## Zn2SnGeN4 (space group Pmn2_1, orthorhombic)
r²SCAN + spin-orbit coupling results
remark: The undoped crystal's own electrons and holes change the coefficient by 10 μV/K or more up to 10¹⁸ per cm³ at 900 K, and the second set's often at heavier doping and lower temperature too. Those values hang on the gap, and on giving electrons and holes the same relaxation time. r2SCAN usually makes a gap too narrow. HSE06 gives these bands a gap of 1.94 eV
undoped Seebeck coefficient with scattering by density of states (600 K): -852 μV/K
undoped Seebeck coefficient with scattering by density of states (900 K): -558 μV/K

## Ca2PI (space group R-3m)
HSE06 results
electronic permittivity: 5.32
refractive index: 2.31
birefringence: 0.055
reflectance below the gap: 0.156
electronic polarisability: 16.5 Å³ per formula unit

## Ca2MoO5 (space group C2, monoclinic), electrons in the conduction band
r²SCAN + spin-orbit coupling results
remark: The electrons are so heavy that they may hop rather than move in bands, which the calculation assumes
Seebeck coefficient at 600 K (doping 1e+18 per cm³): -844 μV/K
Seebeck coefficient at 600 K (doping 1e+19 per cm³): -646 μV/K
Seebeck coefficient at 600 K (doping 1e+20 per cm³): -448 μV/K
Seebeck coefficient at 600 K (doping 1e+21 per cm³): -251 μV/K

## natisite-type Na2TiGeO5, hole carriers
HSE06 + spin-orbit coupling results
highest power factor over relaxation time (300 K): 11 ×10¹⁰ W/(m K² s)
highest power factor over relaxation time (600 K): 19 ×10¹⁰ W/(m K² s)
highest power factor over relaxation time (900 K): 24 ×10¹⁰ W/(m K² s)

## ZrV2Se4 (space group Cm, monoclinic), at 300 kelvin
r2SCAN results
frequency below which heat is carried (50%): 54 cm-1
frequency below which heat is carried (90%): 120 cm-1

## ZnScMo3O8 (space group Cc)
r²SCAN+U results
rms displacement along one axis at 298 K (Zn): 0.078 Å
rms displacement along one axis at 298 K (Sc): 0.073 Å
rms displacement along one axis at 298 K (Mo): 0.067 Å
rms displacement along one axis at 298 K (O): 0.080 Å

## Li2BeSiS4 (space group I-4, tetragonal)
r2SCAN results
rms displacement at 298 K (Li, c): 0.154 Å
rms displacement at 298 K (Li, perpendicular to c): 0.127 Å
rms displacement at 298 K (Be, c): 0.102 Å
rms displacement at 298 K (Be, perpendicular to c): 0.102 Å
rms displacement at 298 K (Si, c): 0.085 Å
rms displacement at 298 K (Si, perpendicular to c): 0.085 Å

## silicon oxide phosphate (space group R-3, rhombohedral)
HSE06 results
electronic permittivity: 2.39
refractive index: 1.55
birefringence: 0.024
reflectance below the gap: 0.046
electronic polarisability: 32.7 Å³ per formula unit

## Cu2WO5 (space group C2/m, monoclinic), at 300 kelvin
r2SCAN results
median speed (heat carriers along the worst direction): 1.6 km/s
median lifetime (heat carriers along the worst direction): 6.5 ps

## Ba2CaIn2O6 (space group I4/mmm), holes
r²SCAN + spin-orbit coupling results
Seebeck coefficient at 900 K (doping 1e+18 per cm³): 694 μV/K
Seebeck coefficient at 900 K (doping 1e+19 per cm³): 496 μV/K
Seebeck coefficient at 900 K (doping 1e+20 per cm³): 302 μV/K
Seebeck coefficient at 900 K (doping 1e+21 per cm³): 135 μV/K

## Cs8Ta6O19 (space group I4/m), at 300 K
r2SCAN results
frequency below which heat is carried (50%): 23 cm-1
frequency below which heat is carried (90%): 95 cm-1

## orthorhombic acetic acid (C2H4O2)
r²SCAN+rVV10 results
highest phonon frequency: 3170 cm-1
highest longitudinal phonon frequency at gamma: 3170 cm-1
mean phonon frequency: 1153 cm-1
Debye temperature of the mean phonon frequency: 2212 K
widest phonon gap: 1040 cm-1
zero point energy: 214.4 meV/atom

## orthorhombic BaSi2 (space group Pnma)
r²SCAN + spin-orbit coupling results
remark: The undoped crystal's own electrons and holes change the coefficient by 10 μV/K or more up to 10¹⁸ per cm³ at 900 K, and the second set's often at heavier doping and lower temperature too. Those values hang on the gap, and on giving electrons and holes the same relaxation time. r2SCAN usually makes a gap too narrow. HSE06 gives these bands a gap of 1.28 eV
undoped conductivity over relaxation time (600 K): 0.00033 ×10¹⁸ per Ω m s
undoped conductivity over relaxation time (900 K): 0.017 ×10¹⁸ per Ω m s

## lead palladium oxide (space group Imma, orthorhombic), electrons in the conduction band
r²SCAN + spin-orbit coupling results
remark: The undoped crystal's own electrons and holes change the coefficient by 10 μV/K or more up to 10²⁰ per cm³ at 300 K, up to 10²⁰ at 600 K and up to 10²⁰ at 900 K, and the second set's often at heavier doping and lower temperature too. Those values, of which some even have their sign reversed, hang on the overlap, and on giving electrons and holes the same relaxation time. r2SCAN can close a real gap. HSE06 gives these bands a gap of 0.94 eV
Seebeck coefficient at 300 K (doping 1e+18 per cm³): 29 μV/K
Seebeck coefficient at 300 K (doping 1e+19 per cm³): -19 μV/K
Seebeck coefficient at 300 K (doping 1e+20 per cm³): -126 μV/K
Seebeck coefficient at 300 K (doping 1e+21 per cm³): -60 μV/K

## LaCuO3 (space group Pm-3m)
r2SCAN results
energy of formation: -2.25 eV per atom

## Mg3MoN4 (space group Pmn2_1, orthorhombic)
r2SCAN results
remark: signs depend on the cell's orientation
piezoelectric stress coefficient (e15): 0.17 C/m²
piezoelectric stress coefficient (e24): 0.27 C/m²
piezoelectric stress coefficient (e31): 0.51 C/m²
piezoelectric stress coefficient (e32): 0.44 C/m²
piezoelectric stress coefficient (e33): -1.34 C/m²

## ScSeS (space group C2/m, monoclinic)
r2SCAN results
energy of formation: -1.71 eV per atom

## CaMg2F6 (space group C2/m, monoclinic)
r2SCAN results
mean phonon frequency (Ca): 213 cm-1
mean phonon frequency (Mg): 361 cm-1
mean phonon frequency (F): 291 cm-1

## WMo2S6 (space group P-6m2)
r²SCAN+rVV10 results
remark: has imaginary modes
most imaginary phonon frequency: -12 cm-1
highest phonon frequency: 473 cm-1

## AuCu3-type ScIn3 (space group Pm-3m)
r2SCAN results
vibrational free energy (50 K): 20 meV/atom
vibrational free energy (100 K): 14 meV/atom
vibrational free energy (200 K): -13 meV/atom
vibrational free energy (298 K): -52 meV/atom
vibrational free energy (600 K): -215 meV/atom
vibrational free energy (1000 K): -491 meV/atom

## Ba2ScGaS5 (space group Cmc2_1, orthorhombic)
r²SCAN and r²SCAN+rVV10 results
static permittivity: 12.7

## TaFeB (space group P-62m, hexagonal)
r2SCAN results
highest phonon frequency: 635 cm-1
mean phonon frequency: 320 cm-1
Debye temperature of the mean phonon frequency: 613 K
widest phonon gap: 153 cm-1
zero point energy: 59.4 meV/atom
isochoric specific heat at 298 K: 0.243 J/(g K)

## Ba2CuO2Br (space group R-3m), electrons
HSE06 + spin-orbit coupling results
highest power factor over relaxation time (300 K): 13 ×10¹⁰ W/(m K² s)
highest power factor over relaxation time (600 K): 31 ×10¹⁰ W/(m K² s)
highest power factor over relaxation time (900 K): 43 ×10¹⁰ W/(m K² s)

## polonium dioxide (space group Fm-3m, cubic)
r2SCAN results
energy above hull: 73 meV/atom
cohesive energy: 3.63 eV/atom
density: 9.87 g/cm³
formation energy with spin-orbit coupling: -0.777 eV/atom
experiment: density = 8.96 g/cm³, formation enthalpy = -60 kcal/mol (298 K)